DFT results

With HSE06 hybrid DFT, we obtain for Ga1 Hf1 Mg1 Rh1 (F-43m, #216) a theoretical band-gap energy of 0.0 eV. Calculations on Cu2 Rb2 S1 Se1 (Amm2, #38) (on the lattice of Cs2Cu2SSe) with LDA+U yield a theoretical band-gap energy of 1.6 eV.